{"formula": "adsorbate-free Mo(110)", "case": "surface Mo atom (bonded to 10 Mo, and to 2 Si of the adsorbate; 0.1 Å above the adsorbate-free surface's top heavy atom) beside intact adsorbed Si2H6, θ = 0.89 nm⁻²", "xc": "r2SCAN on r2SCAN+rVV10 geometries", "remark": "partly dissociated, with a bond stretched by over 18%; at best metastable, as a reacted form is lower", "initial-state Bader charge of Mo (no core hole) [e]": 0.12, "QTAIM charge of Mo in the presence of the core hole, including the hole's charge [e]": -0.39}